Calculations on outward F diffusion at CoAl(110) (Al/Co termination) (the most weakly bound atom of an adsorbed layer of 10.3 F atoms/nm² (7 per cell), with the others left on the surface, from its most stable site 2.15 to 4.3 Å deep to that on the surface) with RPBE on rescaled rev-vdW-DF2 geometries (remark: not checked against measurements; the saddle leads to a state with another adatom moved; not the effective barrier, as the route passes a lower minimum that would trap the atom) yield an energy of the saddle point relative to the starting site, without zero-point energy of 0.04 eV.

With r2SCAN+rVV10 on rescaled rev-vdW-DF2 geometries, we obtain for N diffusion into the Si/Ti-terminated Ti5Si3(0001) surface (adsorbed nitrogen at 10.4 atoms per nm² (5 per cell), only the most loosely bound atom leaving the adlayer, from its most favorable surface site to its most favorable site at most 2.15 Å below the surface) (remark: not checked against measurements; the slab may have a lower magnetic state; metastable, as a structure with one of the layer's atoms under the surface lies lower; the highest saddle may be that of a move along the surface; not the effective barrier, as the route passes a lower minimum that would trap the atom) an energy of the saddle point relative to the starting site, without zero-point energy of 0.02 eV.